{"formula": "near-interface oxygen vacancy in a-SiO2/a-InGaZnO4, structural model 2", "case": "1.8 Å into the amorphous SiO2 from interface 1, total charge 0, reaction: among the atoms of Si-Si + H2S, a step that breaks In-O, In-O, In-O, Zn-O, O-H, Si-S and S-H and forms Ga-O, In-O, In-O, In-O, In-O, In-S, Zn-S, Zn-O, O-H, Si-S and Si-H", "xc": "r²SCAN+rVV10", "remark": "one path at one site in one model; may include a change elsewhere in the stack; not checked against measurements", "energy of the final state relative to the neutral site alone and H2S in the gas [eV]": -3.72}